We ran PBEsol on Sr2CrO3 [Immm] and found that its DOS within ~0.4 eV of EF is 0.318 states/eV per atom, its spin polarisation in the vicinity of the Fermi level is 58.47 % and its maximum site-projected spin moment is 2.466 Bohr magnetons.
In experiments on Co2MnGa (Fm-3m), the ordered moment is 3 μB (L21, for Mn). When Heusler Co2MnGa [Fm-3m] is calculated with r²SCAN+rVV10, the DOS within ~0.4 eV of EF is 0.763 states/eV per atom, the spin polarisation in the vicinity of the Fermi level is 11.38 % and the maximum site-projected spin moment is 2.975 Bohr magnetons.